Simulation summary

According to rev-vdW-DF2, Cl atom adsorbed on Ru–Si-terminated CsCl-structured RuSi(110) bearing 12.3 O/nm² (slab area 0.97 × 10⁻¹⁴ cm² per cell) (remark: the surface itself rearranges; the layer rearranges into a higher form than its reference, and a lower one may exist; an adsorbed state may be short-lived; the layer has a lower arrangement that the search missed; the search may have missed a lower arrangement of the layer; may include a further rebuilding of the surface) has a smallest bond length between Cl of the adsorbate and Si of the surface of 2.06 angstrom.